Relaxed structures from a DFT study of these cases:
- a 2-atom Au cluster on hydroxylated monoclinic HfO2(-111), with 2.3 terminal OH and 2.3 bridging OH per nm²
- a single Au adatom on hydroxylated monoclinic HfO2(-111), with 2.3 terminal OH and 2.3 bridging OH per nm²
- a 3-atom Au cluster on hydroxylated monoclinic HfO2(-111), with 2.3 terminal OH and 2.3 bridging OH per nm²
- a 4-atom Au cluster on hydroxylated monoclinic HfO2(-111), with 2.3 terminal OH and 2.3 bridging OH per nm²
- a 5-atom Au cluster on hydroxylated monoclinic HfO2(-111), with 2.3 terminal OH and 2.3 bridging OH per nm²
- a 6-atom Au cluster on hydroxylated monoclinic HfO2(-111), with 2.3 terminal OH and 2.3 bridging OH per nm²

They can include metastable forms and reference structures, such as a clean host or a free molecule. Learned potentials proposed many of the starting structures, and made any amorphous part.

A slab (Au6H12Hf36O78), relaxed in r2SCAN+rVV10 with the first 45 atoms held:
132
Lattice="11.8704 0 0 -4.9449 11.0328 0 0 0 29.8" pbc="T T F"
H 5.752 0.768 2.002
H 0.146 4.445 2.002
H 6.412 8.123 2.002
O 6.536 0.736 2.554
O 0.931 4.414 2.554
O 7.197 8.091 2.554
H 7.313 2.318 2.788
H 1.708 5.995 2.788
H -3.897 9.673 2.788
O 7.826 3.063 3.194
O 2.221 6.74 3.194
O -3.384 10.418 3.194
O 10.59 0.437 3.717
O 4.985 4.115 3.717
O -0.62 7.792 3.717
O 4.18 0.523 3.891
O -1.425 4.201 3.891
O 4.84 7.878 3.891
O 1.743 1.993 4.308
Hf 9.5 2.306 4.263
O 8.008 5.67 4.308
Hf 3.895 5.984 4.263
O 2.403 9.348 4.308
Hf -1.71 9.662 4.263
Hf 6.26 0.164 4.484
O 8.253 0.694 4.527
Hf 3.756 2.563 4.467
Hf 0.655 3.842 4.484
O 2.648 4.372 4.527
Hf -1.849 6.241 4.467
Hf 6.92 7.519 4.484
O -2.957 8.05 4.527
Hf 4.416 9.918 4.467
Hf 0.508 0.409 4.787
Hf 6.773 4.087 4.787
Hf 1.168 7.764 4.787
O 5.818 2.115 5.187
O 0.212 5.793 5.187
O 6.478 9.47 5.187
O -0.556 2.245 5.378
O 5.71 5.923 5.378
O 0.105 9.6 5.378
O 8.502 3.201 5.728
O 2.897 6.879 5.728
O -2.708 10.556 5.728
O 3.72 2.81 6.43
O -1.897 6.475 6.433
O 4.373 10.151 6.432
O 6.628 0.159 6.781
O 1.013 3.849 6.792
O 7.291 7.514 6.798
O 6.469 3.978 6.949
O 0.862 7.659 6.946
O 0.2 0.3 6.952
Hf 5.497 1.981 7.289
Hf -0.118 5.661 7.298
Hf 6.157 9.334 7.287
O 4.209 0.418 7.508
O -1.398 4.085 7.542
O 4.88 7.764 7.531
Hf 0.39 9.65 7.545
Hf -0.274 2.301 7.571
Hf 5.999 5.97 7.552
O 9.636 1.665 7.73
O 4.04 5.359 7.729
Hf 2.913 7.184 7.746
O -1.571 9.039 7.738
Hf -2.696 10.872 7.735
Hf 8.518 3.489 7.759
Hf 8.357 0.11 7.992
Hf 2.757 3.804 7.984
Hf -2.835 7.466 8.008
O 1.771 1.827 8.301
O 8.024 5.47 8.348
O 2.434 9.159 8.33
O 7.229 1.947 8.528
O 1.637 5.643 8.518
O -3.973 9.317 8.531
O 4.522 2.915 8.869
O -1.109 6.568 8.865
O 5.162 10.23 8.87
O 0.484 10.148 9.536
O -0.237 2.691 9.589
O 6.024 6.381 9.588
O 8.858 3.516 9.922
O 3.283 7.235 9.895
O -2.343 10.954 9.86
O 8.033 0.003 10.107
O 2.443 3.713 10.09
O -3.201 7.367 10.114
Hf 1.503 1.722 10.439
Hf 7.763 5.369 10.468
Hf 2.164 9.076 10.462
O 0.888 7.51 10.617
O 0.227 0.127 10.689
Hf -3.566 9.372 10.724
Hf 7.653 1.966 10.792
Hf 4.505 3.239 10.819
O 6.504 3.807 10.831
Hf 2.028 5.695 10.753
Hf -1.101 6.912 10.844
Hf 5.174 10.577 10.815
O 5.676 1.435 11.02
O 0.093 5.086 10.997
Hf -0.589 10.881 11.034
Hf 5.028 7.169 11.107
O 6.373 8.788 11.134
Hf -1.23 3.497 11.173
O -1.485 8.95 11.153
O 9.704 1.518 11.338
O 4.055 5.25 11.405
O 3.274 1.695 11.534
O -2.337 5.339 11.463
O 3.936 9.011 11.542
O 0.462 2.511 12.055
O 6.678 6.242 12.139
O 0.999 9.912 12.111
H 0.758 9.2 12.729
O -3.22 9.974 12.731
O 1.977 6.382 12.778
H 7.228 6.699 12.79
O 7.628 1.953 12.879
H 0.935 2.841 12.853
H -3.853 10.486 13.245
H 6.779 1.986 13.329
H 2.341 5.718 13.407
Au 0.044 6.88 13.547
Au -2.205 8.225 13.637
Au 9.155 3.212 13.78
Au -2.216 5.734 14.372
Au -0.305 3.917 14.536
Au 2.247 3.71 14.565

A slab (Au6H12Hf36O78), relaxed in r2SCAN+rVV10 with the first 45 atoms held:
132
Lattice="11.8704 0 0 -4.9449 11.0328 0 0 0 29.8" pbc="T T F"
H 5.752 0.768 2.002
H 0.146 4.445 2.002
H 6.412 8.123 2.002
O 6.536 0.736 2.554
O 0.931 4.414 2.554
O 7.197 8.091 2.554
H 7.313 2.318 2.788
H 1.708 5.995 2.788
H -3.897 9.673 2.788
O 7.826 3.063 3.194
O 2.221 6.74 3.194
O -3.384 10.418 3.194
O 10.59 0.437 3.717
O 4.985 4.115 3.717
O -0.62 7.792 3.717
O 4.18 0.523 3.891
O -1.425 4.201 3.891
O 4.84 7.878 3.891
O 1.743 1.993 4.308
Hf 9.5 2.306 4.263
O 8.008 5.67 4.308
Hf 3.895 5.984 4.263
O 2.403 9.348 4.308
Hf -1.71 9.662 4.263
Hf 6.26 0.164 4.484
O 8.253 0.694 4.527
Hf 3.756 2.563 4.467
Hf 0.655 3.842 4.484
O 2.648 4.372 4.527
Hf -1.849 6.241 4.467
Hf 6.92 7.519 4.484
O -2.957 8.05 4.527
Hf 4.416 9.918 4.467
Hf 0.508 0.409 4.787
Hf 6.773 4.087 4.787
Hf 1.168 7.764 4.787
O 5.818 2.115 5.187
O 0.212 5.793 5.187
O 6.478 9.47 5.187
O -0.556 2.245 5.378
O 5.71 5.923 5.378
O 0.105 9.6 5.378
O 8.502 3.201 5.728
O 2.897 6.879 5.728
O -2.708 10.556 5.728
O 3.713 2.797 6.427
O -1.909 6.452 6.435
O 4.373 10.137 6.439
O 6.625 0.148 6.793
O 1.004 3.846 6.789
O 7.293 7.526 6.81
O 6.466 3.974 6.942
O 0.863 7.661 6.948
O 0.202 0.293 6.953
Hf 5.496 1.978 7.29
Hf -0.12 5.659 7.296
Hf 6.16 9.336 7.292
O 4.216 0.419 7.536
Hf 6 5.967 7.538
O 4.881 7.771 7.549
Hf -0.276 2.29 7.568
O -1.393 4.08 7.592
Hf 0.381 9.646 7.582
O 9.626 1.655 7.705
O 4.036 5.367 7.709
Hf 2.909 7.188 7.748
O -1.59 9.041 7.702
Hf -2.688 10.876 7.73
Hf 8.514 3.477 7.759
Hf 8.354 0.099 7.997
Hf 2.759 3.808 7.969
Hf -2.829 7.463 8.018
O 1.773 1.834 8.298
O 8.017 5.453 8.347
O 2.428 9.152 8.357
O 7.221 1.937 8.525
O 1.635 5.647 8.511
O -3.966 9.329 8.573
O 4.536 2.959 8.853
O -1.085 6.612 8.851
O 5.195 10.259 8.883
O -0.274 2.559 9.597
O 6.005 6.355 9.567
O 0.426 10.036 9.588
O -2.351 10.976 9.841
O 8.812 3.47 9.922
O 3.239 7.221 9.908
O 2.444 3.701 10.069
O -3.236 7.325 10.104
O 3.084 11.023 10.103
Hf 1.494 1.717 10.44
Hf 7.737 5.355 10.471
Hf 2.109 9.067 10.496
Hf -3.526 9.362 10.712
Hf 7.591 1.925 10.786
Hf 4.495 3.229 10.81
O 0.042 5.024 10.803
Hf 2.006 5.647 10.759
Hf -1.108 6.845 10.843
Hf 5.189 10.567 10.829
O 0.265 0.124 10.87
O 5.599 1.41 10.901
O 6.495 3.771 10.923
O 0.915 7.459 10.89
O -1.461 8.858 10.979
Hf -1.271 3.464 11.144
Hf 5.023 7.176 11.067
O 6.391 8.794 11.104
Hf -0.683 10.857 11.141
O 9.673 1.5 11.4
O -2.365 5.284 11.45
O 4.024 5.285 11.448
O 3.254 1.742 11.563
O 3.927 9.022 11.554
O 0.532 2.629 12.091
O 6.653 6.292 12.067
O 1.028 10.011 12.145
O -2.517 10.293 12.517
H 1.018 3.312 12.579
H 1.522 10.69 12.638
O 1.661 5.407 12.845
O 7.441 1.511 12.869
H 6.653 5.875 12.954
H -2.96 10.981 13.031
H 8.323 1.215 13.134
H 2.418 5.471 13.436
Au -1.99 8.128 13.499
Au -0.314 6.016 13.654
Au 7.786 3.49 13.922
Au -1.408 3.444 13.983
Au 9.052 5.814 14.392
Au 6.56 5.459 15.172

A slab (Au6H12Hf36O78), relaxed in r2SCAN+rVV10 with the first 45 atoms held:
132
Lattice="11.8704 0 0 -4.9449 11.0328 0 0 0 29.8" pbc="T T F"
H 5.752 0.768 2.002
H 0.146 4.445 2.002
H 6.412 8.123 2.002
O 6.536 0.736 2.554
O 0.931 4.414 2.554
O 7.197 8.091 2.554
H 7.313 2.318 2.788
H 1.708 5.995 2.788
H -3.897 9.673 2.788
O 7.826 3.063 3.194
O 2.221 6.74 3.194
O -3.384 10.418 3.194
O 10.59 0.437 3.717
O 4.985 4.115 3.717
O -0.62 7.792 3.717
O 4.18 0.523 3.891
O -1.425 4.201 3.891
O 4.84 7.878 3.891
O 1.743 1.993 4.308
Hf 9.5 2.306 4.263
O 8.008 5.67 4.308
Hf 3.895 5.984 4.263
O 2.403 9.348 4.308
Hf -1.71 9.662 4.263
Hf 6.26 0.164 4.484
O 8.253 0.694 4.527
Hf 3.756 2.563 4.467
Hf 0.655 3.842 4.484
O 2.648 4.372 4.527
Hf -1.849 6.241 4.467
Hf 6.92 7.519 4.484
O -2.957 8.05 4.527
Hf 4.416 9.918 4.467
Hf 0.508 0.409 4.787
Hf 6.773 4.087 4.787
Hf 1.168 7.764 4.787
O 5.818 2.115 5.187
O 0.212 5.793 5.187
O 6.478 9.47 5.187
O -0.556 2.245 5.378
O 5.71 5.923 5.378
O 0.105 9.6 5.378
O 8.502 3.201 5.728
O 2.897 6.879 5.728
O -2.708 10.556 5.728
O 3.711 2.792 6.431
O -1.905 6.459 6.439
O 4.367 10.13 6.43
O 6.62 0.151 6.784
O 1.005 3.842 6.798
O 7.289 7.509 6.796
O 0.203 0.299 6.949
O 6.471 3.977 6.944
O 0.862 7.655 6.942
Hf 5.491 1.98 7.292
Hf -0.126 5.666 7.311
Hf 6.164 9.328 7.286
Hf 6.001 5.965 7.541
Hf 0.389 9.638 7.547
O 4.217 0.418 7.567
Hf -0.272 2.29 7.573
O -1.392 4.087 7.594
O 4.882 7.766 7.563
O 9.627 1.665 7.7
O 4.032 5.361 7.701
Hf 2.911 7.178 7.746
O -1.582 9.042 7.703
Hf -2.698 10.86 7.74
Hf 8.517 3.488 7.756
Hf 8.358 0.103 7.979
Hf 2.757 3.803 7.981
Hf -2.833 7.471 8.02
O 1.783 1.816 8.319
O 2.43 9.145 8.344
O 8.024 5.468 8.357
O 7.228 1.942 8.519
O 1.634 5.643 8.52
O -3.976 9.315 8.528
O 4.543 2.974 8.858
O -1.076 6.646 8.874
O 5.186 10.274 8.851
O -0.263 2.575 9.595
O 5.999 6.322 9.573
O 0.432 10.008 9.557
O 8.816 3.49 9.916
O 3.233 7.211 9.912
O -2.379 10.922 9.888
O 2.443 3.689 10.085
O -3.201 7.359 10.122
O 3.079 11.014 10.08
Hf 1.488 1.699 10.457
Hf 7.737 5.359 10.481
Hf 2.133 9.052 10.492
O 0.229 0.127 10.846
O 5.629 1.423 10.84
Hf 7.616 1.933 10.763
Hf 4.496 3.225 10.819
O 0.025 5.051 10.802
Hf 1.99 5.638 10.772
Hf -3.574 9.346 10.776
Hf 5.167 10.564 10.796
O 6.505 3.774 10.945
Hf -1.117 6.885 10.886
O 0.912 7.47 10.905
O 6.326 8.775 10.992
Hf -0.593 10.86 11.042
Hf -1.267 3.48 11.141
Hf 5.011 7.162 11.065
O -1.481 8.943 11.219
O 9.67 1.505 11.36
O 3.279 1.683 11.55
O -2.365 5.301 11.452
O 4.016 5.269 11.454
O 3.914 9.02 11.565
O 0.541 2.647 12.081
O 6.66 6.317 12.075
O 1.062 10.041 12.109
H 1.024 3.324 12.582
H 1.566 10.747 12.566
O 7.43 1.352 12.813
O 1.634 5.337 12.847
O -3.321 9.701 12.813
H 6.662 5.887 12.959
H 8.309 1.061 13.092
H 2.389 5.404 13.44
H -4.028 10.034 13.373
Au -2.132 7.933 13.579
Au -0.352 5.992 13.678
Au -1.421 3.33 13.946
Au 7.759 3.314 13.899
Au 8.999 5.593 14.476
Au 6.453 5.261 15.11

A slab (Au6H12Hf36O78), relaxed in r2SCAN+rVV10 with the first 45 atoms held:
132
Lattice="11.8704 0 0 -4.9449 11.0328 0 0 0 29.8" pbc="T T F"
H 5.752 0.768 2.002
H 0.146 4.445 2.002
H 6.412 8.123 2.002
O 6.536 0.736 2.554
O 0.931 4.414 2.554
O 7.197 8.091 2.554
H 7.313 2.318 2.788
H 1.708 5.995 2.788
H -3.897 9.673 2.788
O 7.826 3.063 3.194
O 2.221 6.74 3.194
O -3.384 10.418 3.194
O 10.59 0.437 3.717
O 4.985 4.115 3.717
O -0.62 7.792 3.717
O 4.18 0.523 3.891
O -1.425 4.201 3.891
O 4.84 7.878 3.891
O 1.743 1.993 4.308
Hf 9.5 2.306 4.263
O 8.008 5.67 4.308
Hf 3.895 5.984 4.263
O 2.403 9.348 4.308
Hf -1.71 9.662 4.263
Hf 6.26 0.164 4.484
O 8.253 0.694 4.527
Hf 3.756 2.563 4.467
Hf 0.655 3.842 4.484
O 2.648 4.372 4.527
Hf -1.849 6.241 4.467
Hf 6.92 7.519 4.484
O -2.957 8.05 4.527
Hf 4.416 9.918 4.467
Hf 0.508 0.409 4.787
Hf 6.773 4.087 4.787
Hf 1.168 7.764 4.787
O 5.818 2.115 5.187
O 0.212 5.793 5.187
O 6.478 9.47 5.187
O -0.556 2.245 5.378
O 5.71 5.923 5.378
O 0.105 9.6 5.378
O 8.502 3.201 5.728
O 2.897 6.879 5.728
O -2.708 10.556 5.728
O 3.719 2.792 6.422
O -1.895 6.469 6.438
O 4.365 10.137 6.43
O 6.626 0.152 6.781
O 1.009 3.858 6.794
O 7.286 7.515 6.814
O 0.191 0.291 6.946
O 0.867 7.657 6.947
O 6.468 3.982 6.957
Hf 5.509 1.974 7.284
Hf -0.128 5.667 7.293
Hf 6.157 9.337 7.286
O 4.214 0.411 7.516
O 4.883 7.763 7.55
Hf -0.278 2.295 7.563
O -1.397 4.091 7.556
Hf 5.995 5.973 7.614
Hf 0.386 9.647 7.552
O 9.634 1.669 7.72
O 4.027 5.358 7.734
Hf 2.933 7.2 7.745
O -1.575 9.032 7.724
Hf -2.693 10.859 7.732
Hf 8.509 3.494 7.761
Hf 8.354 0.119 7.99
Hf 2.765 3.782 7.951
Hf -2.841 7.466 8.014
O 1.768 1.805 8.275
O 8.034 5.476 8.349
O 2.423 9.16 8.341
O 7.227 1.953 8.516
O 1.643 5.658 8.53
O -3.976 9.316 8.539
O 4.519 2.898 8.849
O -1.072 6.603 8.877
O 5.152 10.236 8.854
O -0.237 2.672 9.576
O 5.993 6.319 9.649
O 0.448 10.098 9.562
O 8.847 3.511 9.926
O 3.28 7.255 9.932
O -2.334 10.934 9.86
O 2.403 3.659 10.024
O 8.02 0.031 10.09
O -3.197 7.371 10.101
Hf 1.508 1.7 10.415
Hf 7.729 5.377 10.473
Hf 2.155 9.088 10.474
O 0.22 0.124 10.636
Hf 2.027 5.651 10.63
Hf -3.585 9.36 10.73
Hf 7.643 1.974 10.827
Hf 4.496 3.215 10.794
O 6.487 3.781 10.829
O 0.925 7.481 10.791
Hf 5.168 10.602 10.793
Hf -1.099 6.906 10.856
O 5.677 1.404 11.045
O 0.111 5.076 10.974
Hf -1.237 3.502 11.136
Hf -0.61 10.86 11.073
O 6.349 8.81 11.178
O -1.506 8.92 11.222
Hf 4.971 7.207 11.287
O 9.704 1.524 11.355
O 3.944 5.159 11.362
O -2.324 5.345 11.45
O 3.265 1.695 11.534
O 3.909 9.112 11.537
O 0.456 2.463 12.055
O 6.721 6.242 12.106
O 0.998 9.919 12.138
H 0.754 9.193 12.743
O -3.188 10.181 12.668
H 0.845 2.888 12.836
O 7.736 2.177 12.907
H 7.096 6.332 12.993
H -3.824 10.78 13.076
O 4.136 7.033 13.219
H 6.928 2.418 13.37
Au 2.085 6.12 13.559
H 4.028 7.911 13.603
Au -2.705 8.31 13.729
Au 9.547 3.22 13.781
Au -0.291 7.239 13.802
Au -0.092 4.583 14.071
Au -2.553 5.815 14.384

A slab (Au6H12Hf36O78), relaxed in r2SCAN+rVV10 with the first 45 atoms held:
132
Lattice="11.8704 0 0 -4.9449 11.0328 0 0 0 29.8" pbc="T T F"
H 5.752 0.768 2.002
H 0.146 4.445 2.002
H 6.412 8.123 2.002
O 6.536 0.736 2.554
O 0.931 4.414 2.554
O 7.197 8.091 2.554
H 7.313 2.318 2.788
H 1.708 5.995 2.788
H -3.897 9.673 2.788
O 7.826 3.063 3.194
O 2.221 6.74 3.194
O -3.384 10.418 3.194
O 10.59 0.437 3.717
O 4.985 4.115 3.717
O -0.62 7.792 3.717
O 4.18 0.523 3.891
O -1.425 4.201 3.891
O 4.84 7.878 3.891
O 1.743 1.993 4.308
Hf 9.5 2.306 4.263
O 8.008 5.67 4.308
Hf 3.895 5.984 4.263
O 2.403 9.348 4.308
Hf -1.71 9.662 4.263
Hf 6.26 0.164 4.484
O 8.253 0.694 4.527
Hf 3.756 2.563 4.467
Hf 0.655 3.842 4.484
O 2.648 4.372 4.527
Hf -1.849 6.241 4.467
Hf 6.92 7.519 4.484
O -2.957 8.05 4.527
Hf 4.416 9.918 4.467
Hf 0.508 0.409 4.787
Hf 6.773 4.087 4.787
Hf 1.168 7.764 4.787
O 5.818 2.115 5.187
O 0.212 5.793 5.187
O 6.478 9.47 5.187
O -0.556 2.245 5.378
O 5.71 5.923 5.378
O 0.105 9.6 5.378
O 8.502 3.201 5.728
O 2.897 6.879 5.728
O -2.708 10.556 5.728
O 3.703 2.776 6.43
O -1.901 6.457 6.434
O 4.364 10.133 6.435
O 6.621 0.142 6.792
O 1.015 3.84 6.782
O 7.272 7.513 6.802
O 0.203 0.298 6.943
O 6.467 3.984 6.943
O 0.865 7.65 6.944
Hf 5.501 1.977 7.29
Hf -0.113 5.656 7.289
Hf 6.143 9.342 7.307
Hf -0.268 2.284 7.542
O 4.226 0.411 7.585
O -1.388 4.093 7.572
Hf 5.992 5.969 7.582
O 4.875 7.766 7.59
Hf 0.392 9.635 7.553
O 9.64 1.678 7.712
Hf 8.51 3.497 7.745
O 4.02 5.362 7.702
O -1.585 9.031 7.684
Hf -2.69 10.855 7.738
Hf 2.913 7.176 7.758
Hf 8.37 0.112 8.002
Hf 2.759 3.793 7.977
Hf -2.851 7.47 7.988
O 1.779 1.802 8.328
O 8.031 5.478 8.342
O 2.422 9.146 8.361
O 7.24 1.958 8.492
O 1.622 5.632 8.537
O -3.967 9.314 8.519
O 4.54 2.989 8.833
O -1.064 6.643 8.854
O 5.177 10.287 8.874
O -0.233 2.654 9.553
O 6.009 6.292 9.624
O 0.366 9.899 9.586
O 8.817 3.543 9.905
O 3.225 7.19 9.938
O -2.348 10.894 9.887
O 8.02 0.006 10.087
O 2.427 3.662 10.08
O -3.184 7.346 10.093
Hf 1.495 1.693 10.468
Hf 7.742 5.359 10.484
Hf 2.118 9.041 10.501
O 0.213 0.147 10.681
O 5.594 1.372 10.724
Hf -3.58 9.347 10.733
Hf 7.592 1.934 10.802
Hf 4.502 3.189 10.796
Hf 2.013 5.616 10.766
Hf -1.115 6.882 10.81
O 0.024 5.078 10.869
O 6.339 8.77 10.944
Hf 5.153 10.609 10.865
Hf -1.26 3.473 11.03
O 6.508 3.763 10.96
O 0.91 7.44 10.996
Hf -0.601 10.831 11.071
Hf 5.005 7.212 11.163
O 9.672 1.602 11.375
O 4.063 5.188 11.387
O -1.55 8.863 11.379
O 3.909 9.055 11.468
O 3.269 1.669 11.564
O -2.34 5.328 11.573
O 0.41 2.62 12.103
O 6.745 6.308 12.096
O 1.075 10.059 12.109
H 1.585 10.788 12.544
H 0.981 3.253 12.576
O 7.28 1.423 12.721
O -3.424 10.103 12.694
O 1.812 5.063 12.829
H 6.703 5.942 12.983
H 0.984 5.344 13.232
H 8.029 1.295 13.324
H -2.825 9.617 13.271
Au 3.431 6.404 13.526
Au 6.503 10.542 13.638
Au 5.132 8.29 13.967
Au 4.216 10.794 14.729
Au 2.555 8.536 14.79
Au 1.778 10.81 15.708

A slab (Au6H12Hf36O78), relaxed in PBEsol with the first 45 atoms held:
132
Lattice="11.8704 0 0 -4.9449 11.0328 0 0 0 29.8" pbc="T T F"
H 5.752 0.768 2.002
H 0.146 4.445 2.002
H 6.412 8.123 2.002
O 6.536 0.736 2.554
O 0.931 4.414 2.554
O 7.197 8.091 2.554
H 7.313 2.318 2.788
H 1.708 5.995 2.788
H -3.897 9.673 2.788
O 7.826 3.063 3.194
O 2.221 6.74 3.194
O -3.384 10.418 3.194
O 10.59 0.437 3.717
O 4.985 4.115 3.717
O -0.62 7.792 3.717
O 4.18 0.523 3.891
O -1.425 4.201 3.891
O 4.84 7.878 3.891
O 1.743 1.993 4.308
Hf 9.5 2.306 4.263
O 8.008 5.67 4.308
Hf 3.895 5.984 4.263
O 2.403 9.348 4.308
Hf -1.71 9.662 4.263
Hf 6.26 0.164 4.484
O 8.253 0.694 4.527
Hf 3.756 2.563 4.467
Hf 0.655 3.842 4.484
O 2.648 4.372 4.527
Hf -1.849 6.241 4.467
Hf 6.92 7.519 4.484
O -2.957 8.05 4.527
Hf 4.416 9.918 4.467
Hf 0.508 0.409 4.787
Hf 6.773 4.087 4.787
Hf 1.168 7.764 4.787
O 5.818 2.115 5.187
O 0.212 5.793 5.187
O 6.478 9.47 5.187
O -0.556 2.245 5.378
O 5.71 5.923 5.378
O 0.105 9.6 5.378
O 8.502 3.201 5.728
O 2.897 6.879 5.728
O -2.708 10.556 5.728
O 3.701 2.774 6.438
O -1.894 6.461 6.432
O 4.365 10.151 6.434
O 6.614 0.164 6.804
O 1.022 3.832 6.792
O 7.275 7.514 6.786
O 0.208 0.299 6.941
O 6.473 3.977 6.939
O 0.87 7.655 6.942
Hf 5.48 1.982 7.304
Hf -0.107 5.649 7.284
Hf 6.138 9.341 7.31
Hf -0.263 2.287 7.533
Hf 5.999 5.968 7.532
O 4.217 0.409 7.62
O -1.388 4.094 7.553
O 4.867 7.773 7.567
Hf 0.4 9.644 7.55
O 9.638 1.693 7.71
Hf 8.512 3.51 7.741
O 4.017 5.367 7.694
Hf 2.899 7.179 7.747
O -1.578 9.023 7.68
Hf -2.702 10.826 7.759
Hf 8.384 0.116 8.008
Hf 2.771 3.801 8.013
Hf -2.85 7.473 7.985
O 8.032 5.486 8.337
O 2.428 9.167 8.345
O 1.762 1.78 8.358
O 7.248 1.959 8.523
O 1.62 5.631 8.532
O -3.983 9.293 8.52
O 4.536 2.989 8.861
O -1.057 6.617 8.866
O 5.187 10.326 8.876
O 6.013 6.309 9.538
O -0.246 2.673 9.552
O 0.359 9.864 9.584
O 8.827 3.561 9.892
O 3.192 7.227 9.897
O -2.394 10.805 9.919
O 2.405 3.69 10.108
O -3.144 7.369 10.078
O 3.088 11.027 10.119
Hf 1.46 1.674 10.463
Hf 7.718 5.397 10.492
Hf 2.125 9.042 10.488
Hf 7.611 1.977 10.729
O 5.638 1.401 10.755
Hf 2.023 5.646 10.787
Hf -1.1 6.867 10.821
O 6.258 8.776 10.777
Hf -3.643 9.28 10.824
O 0.233 0.098 10.908
Hf 4.489 3.237 10.868
O 6.523 3.795 10.903
Hf 5.131 10.576 10.911
Hf -1.27 3.484 11.033
O 0.039 5.092 10.98
Hf 5.015 7.172 11.034
O 0.898 7.46 10.966
Hf -0.581 10.889 11.038
O 4.077 5.291 11.294
O 9.612 1.635 11.385
O 3.258 1.653 11.389
O -1.536 8.863 11.543
O -2.356 5.348 11.556
O 3.898 8.989 11.57
O 0.346 2.607 12.092
O 6.635 6.343 12.053
O 1.112 10.066 12.082
H 7.186 7.16 12.453
H 1.616 10.783 12.54
O 7.894 8.364 12.676
O 7.298 1.547 12.815
H 0.226 1.919 12.801
O 2.041 5.45 12.892
H 1.173 5.33 13.31
H -3.261 8.218 13.321
Au -1.894 10.148 13.334
H 8.107 1.482 13.364
Au 5.515 2.478 13.606
Au 3.469 3.998 13.595
Au 5.289 10.646 13.769
Au 0.809 0.232 14.199
Au 3.126 1.496 14.327

A slab (Au6H12Hf36O78), relaxed in rev-vdW-DF2 with the first 45 atoms held:
132
Lattice="11.8704 0 0 -4.9449 11.0328 0 0 0 29.8" pbc="T T F"
H 5.752 0.768 2.002
H 0.146 4.445 2.002
H 6.412 8.123 2.002
O 6.536 0.736 2.554
O 0.931 4.414 2.554
O 7.197 8.091 2.554
H 7.313 2.318 2.788
H 1.708 5.995 2.788
H -3.897 9.673 2.788
O 7.826 3.063 3.194
O 2.221 6.74 3.194
O -3.384 10.418 3.194
O 10.59 0.437 3.717
O 4.985 4.115 3.717
O -0.62 7.792 3.717
O 4.18 0.523 3.891
O -1.425 4.201 3.891
O 4.84 7.878 3.891
O 1.743 1.993 4.308
Hf 9.5 2.306 4.263
O 8.008 5.67 4.308
Hf 3.895 5.984 4.263
O 2.403 9.348 4.308
Hf -1.71 9.662 4.263
Hf 6.26 0.164 4.484
O 8.253 0.694 4.527
Hf 3.756 2.563 4.467
Hf 0.655 3.842 4.484
O 2.648 4.372 4.527
Hf -1.849 6.241 4.467
Hf 6.92 7.519 4.484
O -2.957 8.05 4.527
Hf 4.416 9.918 4.467
Hf 0.508 0.409 4.787
Hf 6.773 4.087 4.787
Hf 1.168 7.764 4.787
O 5.818 2.115 5.187
O 0.212 5.793 5.187
O 6.478 9.47 5.187
O -0.556 2.245 5.378
O 5.71 5.923 5.378
O 0.105 9.6 5.378
O 8.502 3.201 5.728
O 2.897 6.879 5.728
O -2.708 10.556 5.728
O -1.901 6.455 6.447
O 3.696 2.77 6.455
O 4.36 10.147 6.451
O 6.618 0.161 6.819
O 1.025 3.828 6.809
O 7.277 7.51 6.801
O 0.205 0.295 6.96
O 6.468 3.971 6.959
O 0.866 7.65 6.961
Hf 5.482 1.982 7.326
Hf -0.108 5.652 7.306
Hf 6.14 9.343 7.332
O 4.216 0.407 7.647
Hf -0.264 2.282 7.56
O -1.388 4.091 7.586
Hf 5.997 5.963 7.56
O 4.867 7.77 7.598
Hf 0.398 9.64 7.578
O 9.634 1.683 7.719
O 4.014 5.356 7.708
O -1.58 9.015 7.694
Hf 8.51 3.5 7.76
Hf 2.897 7.172 7.765
Hf -2.704 10.82 7.778
Hf 8.381 0.105 8.04
Hf 2.767 3.788 8.045
Hf -2.854 7.463 8.014
O 1.765 1.774 8.392
O 8.033 5.478 8.368
O 2.429 9.162 8.377
O 7.241 1.95 8.565
O 1.615 5.624 8.568
O -3.986 9.288 8.553
O 4.537 2.976 8.909
O -1.059 6.614 8.904
O 5.195 10.328 8.921
O -0.259 2.64 9.598
O 6.003 6.285 9.582
O 0.357 9.863 9.627
O 8.831 3.551 9.93
O 3.195 7.218 9.93
O -2.393 10.8 9.961
O -3.155 7.353 10.126
O 2.398 3.675 10.159
O 3.085 11.014 10.172
Hf 1.461 1.663 10.513
Hf 7.721 5.381 10.538
Hf 2.126 9.032 10.535
O 5.635 1.382 10.834
Hf 7.61 1.964 10.795
Hf 2.015 5.637 10.843
O 6.257 8.754 10.82
Hf 4.483 3.221 10.928
Hf -1.107 6.861 10.873
Hf -3.639 9.263 10.895
O 0.241 0.085 11.002
O 6.516 3.784 10.954
O 0.034 5.076 11.007
O 0.891 7.455 11.013
Hf 5.135 10.562 10.97
Hf -1.272 3.47 11.095
Hf 5.005 7.156 11.091
Hf -0.593 10.866 11.109
O 9.621 1.617 11.446
O 4.07 5.272 11.353
O 3.247 1.638 11.488
O -2.362 5.333 11.635
O -1.536 8.855 11.592
O 3.891 8.971 11.641
O 6.626 6.312 12.132
O 0.367 2.615 12.162
O 1.108 10.032 12.16
H 7.161 7.096 12.545
H 1.613 10.714 12.657
O 7.894 8.386 12.758
O 7.329 1.601 12.899
H 0.26 1.95 12.888
O 2.031 5.528 12.961
H 1.177 5.492 13.423
H -3.284 8.254 13.428
H 8.133 1.538 13.452
Au -1.824 10.147 13.498
Au 5.543 2.555 13.725
Au 3.458 4.054 13.731
Au 5.275 10.598 13.878
Au 0.814 0.211 14.342
Au 3.15 1.523 14.487
